Computed values

formula & symmetry & method & result \\
\hline
Zn4NiSe5 & P1 & r2SCAN & average Bader volume per Zn atom 14.6 Å³; average Bader volume per Ni atom 14.5 Å³; average Bader volume per Se atom 30.0 Å³ \\
NbSe$_{2}$ (niobium diselenide) & R$\bar{3}$m & r2SCAN+rVV10 & average Bader volume per Nb atom 13.4 Å³; average Bader volume per Se atom 27.1 Å³ \\
Y6SiSe5 & C2/m & r2SCAN & average Bader volume per Y atom 16.2 Å³; average Bader volume per Si atom 33.5 Å³; average Bader volume per Se atom 32.1 Å³ \\
Zr$_{6}$FeCo$_{5}$ & Cmmm & r2SCAN & average Bader volume per Zr atom 14.4 Å³; average Bader volume per Fe atom 18.6 Å³; average Bader volume per Co atom 18.5 Å³ \\
SrCoAl$_{6}$ & P4/mmm & r2SCAN & average Bader volume per Sr atom 18.9 Å³; average Bader volume per Co atom 29.2 Å³; average Bader volume per Al atom 17.2 Å³ \\
CaScPt$_{2}$Al & I$\bar{4}$m2 & r2SCAN & average Bader volume per Ca atom 14.2 Å³; average Bader volume per Sc atom 10.9 Å³; average Bader volume per Pt atom 33.8 Å³; average Bader volume per Al atom 9.4 Å³ \\
Sr$_{2}$Pd$_{3}$Au$_{4}$ & Fmmm & r2SCAN & average Bader volume per Sr atom 17.1 Å³; average Bader volume per Pd atom 18.5 Å³; average Bader volume per Au atom 23.2 Å³ \\
RbWCl$_{6}$ & C2/c & r2SCAN+U+rVV10 & average Bader volume per Rb atom 27.4 Å³; average Bader volume per W atom 11.6 Å³; average Bader volume per Cl atom 28.6 Å³ \\